DFT results

| formula | symmetry | functional | remark | result |
|---|---|---|---|---|
| SrRuRhP2 | I-4m2 | DFT-r2SCAN | - | density of states within about 0.2 eV of the Fermi energy 0.306 states/eV per atom; direction-averaged Drude plasma frequency 3.604 eV; Drude plasma frequency for light polarized in the basal plane 4.108 eV; ω_p ∥ c 2.283 eV; direction-averaged resistivity scaling figure of merit (ρ_0λ) 22.58 10⁻¹⁶ Ω m²; ρ_0λ within the basal plane 17.68 10⁻¹⁶ Ω m² |
| TiAu4 | I4/m | mBEEF | doubtful: the average over energy may be far from the value at the Fermi level itself, and can even change the other way | density of states within about 0.2 eV of the Fermi energy 0.576 states/eV per atom |